Computed values

Formula	Symmetry	Case	Method	Result
Sc8SeS5Te6	Pm	-	HSE06+D3(BJ)	computed band gap 0.36 eV
CuCoSnSe$_4$	Imma	same cell size and shape as CuCoSnS$_4$	PBEsol+DMFT	largest lasting moment of a d shell in the paramagnet 0.095 μB; largest instantaneous moment of a d shell 1.293 μB; mass enhancement of the quasiparticles 1.125
CaZnO$_2$	Pmmn	under biaxial strain of -2.4% in the (001) plane	PBEsol	lattice constant a 3.097 Å; lattice constant b 4.538 Å; lattice constant c 6.392 Å; density 5.082 g/cm³; mean distance to the nearest neighbour 2.155 Å; shortest distance from Zn to its first shell of neighbours 2.084 Å
lithium aluminum selenide	Pmm2, #25	-	HSE06	density 3.487 g/cm³; mean distance to the nearest neighbour 2.435 Å